Calculated properties

[r2SCAN+D3(BJ)] calcium copper oxide CaCuO2 (Cmmm), +1.5% biaxial strain in the (010) plane: near-Fermi-level density of states (DOS, window half-width ≈ 0.2 eV) = 0.271 states/eV per atom, E(ε) − E(0) = 4.662 meV/atom, average in-plane stress (σxx + σyy)/2 (tensile > 0) = 4.245 GPa
[r²SCAN] Mn-Co-In compound MnCo2In (Fm-3m): near-Fermi-level density of states (DOS, window half-width ≈ 0.2 eV) = 0.986 states/eV per atom, average band velocity magnitude at EF = 2.998 10⁵ m/s, spin polarization near the Fermi level = -56.95 %, largest local magnetic moment (spin contribution) = 3.475 Bohr magnetons
[HSE06+D3(BJ)] TaW2S4Se2 (P3m1), +2.25% biaxial strain in the (0001) plane: near-Fermi-level density of states (DOS, window half-width ≈ 0.2 eV) = 0.173 states/eV per atom
[GGA-PBEsol] Ca-Pt-Ga-Pb compound CaPt2GaPb (P4/nmm), -2.4% biaxial strain in the (001) plane: near-Fermi-level density of states (DOS, window half-width ≈ 0.2 eV) = 0.454 states/eV per atom, average in-plane stress (σxx + σyy)/2 (tensile > 0) = -2.227 GPa
[SCAN+rVV10] Co2Cu7 (P-31m), on the lattice of Co2Pt7: near-Fermi-level density of states (DOS, window half-width ≈ 0.2 eV) = 0.696 states/eV per atom, spin polarization near the Fermi level = -59.66 %, largest local magnetic moment (spin contribution) = 2.106 Bohr magnetons
[SCAN] Pd2NiSiGe2 (P-4m2): near-Fermi-level density of states (DOS, window half-width ≈ 0.2 eV) = 0.291 states/eV per atom
[BEEF-vdW] strontium copper zinc germanide SrCuZnGe2 (I-4m2): near-Fermi-level density of states (DOS, window half-width ≈ 0.2 eV) = 0.244 states/eV per atom
[SOGGA] tantalum titanium manganese boride TaTiMn4B2 (Amm2): near-Fermi-level density of states (DOS, window half-width ≈ 0.2 eV) = 0.869 states/eV per atom, spin polarization near the Fermi level = -11.12 %, largest local magnetic moment (spin contribution) = 0.304 Bohr magnetons